Computed values

compound  symmetry  functional  band gap with spin-orbit coupling in r2SCAN [eV]
rhombohedral intermetallic Cs₃Au₃Bi₂  R-3m  r2SCAN with spin-orbit coupling  1.20